Simulation summary

Nd<sub>3</sub>Si<sub>2</sub>O<sub>8</sub>Cl (C2/c, monoclinic) | DFT-r2SCAN | maximum phonon wavenumber 1039 cm-1 | highest zone-centre LO frequency 1039 cm-1 | DOS-weighted average phonon frequency ω<sub>av</sub> 396 cm-1 | Debye temp. (from avg. phonon frequency) 760 K | width of the largest phonon bandgap 242 cm-1 | zero-point energy 73.7 meV per atom
pyrochlore Gd<sub>2</sub>Hf<sub>2</sub>O<sub>7</sub> | DFT-r2SCAN | maximum phonon wavenumber 794 cm-1 | DOS-weighted average phonon frequency ω<sub>av</sub> 315 cm-1 | Debye temp. (from avg. phonon frequency) 604 K | width of the largest phonon bandgap 79 cm-1 | zero-point energy 58.6 meV per atom | specific heat capacity at constant volume c<sub>V</sub> (T = 298 K) 0.280 kJ/(kg K)
BiP4O12 (C2/c) | DFT-r2SCAN (remark: may be too low, without LO-TO splitting) | maximum phonon wavenumber 1194 cm-1
lanthanum ruthenium aluminum boride LaRu<sub>2</sub>Al<sub>2</sub>B (P4/mmm, tetragonal) | DFT-r2SCAN | maximum phonon wavenumber 684 cm-1 | DOS-weighted average phonon frequency ω<sub>av</sub> 262 cm-1 | Debye temp. (from avg. phonon frequency) 503 K | width of the largest phonon bandgap 101 cm-1 | zero-point energy 48.8 meV per atom | specific heat capacity at constant volume c<sub>V</sub> (T = 298 K) 0.316 kJ/(kg K)
Ca(OH)2 (C2/c) | DFT-r2SCAN | maximum phonon wavenumber 3804 cm-1 | highest zone-centre LO frequency 3804 cm-1 | DOS-weighted average phonon frequency ω<sub>av</sub> 826 cm-1 | Debye temp. (from avg. phonon frequency) 1585 K | width of the largest phonon bandgap 2707 cm-1 | zero-point energy 153.7 meV per atom
Y2CrO6 (C2/c) | DFT-r2SCAN | maximum phonon wavenumber 1011 cm-1 | highest zone-centre LO frequency 1011 cm-1 | DOS-weighted average phonon frequency ω<sub>av</sub> 372 cm-1 | Debye temp. (from avg. phonon frequency) 713 K | width of the largest phonon bandgap 305 cm-1 | zero-point energy 69.1 meV per atom
manganese aluminum silicide MnAlSi (I4mm, tetragonal) | DFT-r2SCAN | maximum phonon wavenumber 528 cm-1 | DOS-weighted average phonon frequency ω<sub>av</sub> 320 cm-1 | Debye temp. (from avg. phonon frequency) 615 K | width of the largest phonon bandgap 0 cm-1 | zero-point energy 59.6 meV per atom | specific heat capacity at constant volume c<sub>V</sub> (T = 298 K) 0.554 kJ/(kg K)
half-Heusler ErAuSn (F-43m) | DFT-r2SCAN (remark: may be too low, without LO-TO splitting) | maximum phonon wavenumber 160 cm-1
ZnGaAlF6 (P312) | DFT-r2SCAN | maximum phonon wavenumber 645 cm-1 | highest zone-centre LO frequency 645 cm-1 | DOS-weighted average phonon frequency ω<sub>av</sub> 281 cm-1 | Debye temp. (from avg. phonon frequency) 538 K | width of the largest phonon bandgap 54 cm-1 | zero-point energy 52.2 meV per atom
magnesium mercury cadmium telluride MgHg<sub>2</sub>Cd<sub>2</sub>Te<sub>5</sub> (I-4m2, tetragonal) | r2SCAN+rVV10 | maximum phonon wavenumber 280 cm-1 | highest zone-centre LO frequency 280 cm-1
Ti<sub>2</sub>Cu intermetallic (I4/mmm, tetragonal) | DFT-r2SCAN | maximum phonon wavenumber 305 cm-1 | DOS-weighted average phonon frequency ω<sub>av</sub> 190 cm-1 | Debye temp. (from avg. phonon frequency) 365 K | width of the largest phonon bandgap 0 cm-1 | zero-point energy 35.4 meV per atom | specific heat capacity at constant volume c<sub>V</sub> (T = 298 K) 0.434 kJ/(kg K)
AgScV2O7 (C2) | DFT-r2SCAN | maximum phonon wavenumber 983 cm-1 | highest zone-centre LO frequency 971 cm-1 | DOS-weighted average phonon frequency ω<sub>av</sub> 370 cm-1 | Debye temp. (from avg. phonon frequency) 710 K | width of the largest phonon bandgap 157 cm-1 | zero-point energy 68.9 meV per atom
double perovskite Sm<sub>2</sub>NiMnO<sub>6</sub> | r2SCAN+U | maximum phonon wavenumber 670 cm-1 | highest zone-centre LO frequency 660 cm-1 | DOS-weighted average phonon frequency ω<sub>av</sub> 344 cm-1 | Debye temp. (from avg. phonon frequency) 660 K | width of the largest phonon bandgap 14 cm-1 | zero-point energy 64.0 meV per atom
monoclinic double perovskite Sr<sub>2</sub>SmNbO<sub>6</sub> | DFT-r2SCAN | maximum phonon wavenumber 769 cm-1 | DOS-weighted average phonon frequency ω<sub>av</sub> 290 cm-1 | Debye temp. (from avg. phonon frequency) 557 K | width of the largest phonon bandgap 131 cm-1 | zero-point energy 54.0 meV per atom | specific heat capacity at constant volume c<sub>V</sub> (T = 298 K) 0.401 kJ/(kg K)
VSb3(PO4)6 (P1) | r2SCAN+U | maximum phonon wavenumber 1313 cm-1 | highest zone-centre LO frequency 1311 cm-1 | DOS-weighted average phonon frequency ω<sub>av</sub> 513 cm-1 | Debye temp. (from avg. phonon frequency) 984 K | width of the largest phonon bandgap 281 cm-1 | zero-point energy 95.4 meV per atom
TmWO<sub>4</sub>Cl (P-1, triclinic) | DFT-r2SCAN | maximum phonon wavenumber 1019 cm-1 | highest zone-centre LO frequency 1011 cm-1 | DOS-weighted average phonon frequency ω<sub>av</sub> 334 cm-1 | Debye temp. (from avg. phonon frequency) 642 K | width of the largest phonon bandgap 301 cm-1 | zero-point energy 62.2 meV per atom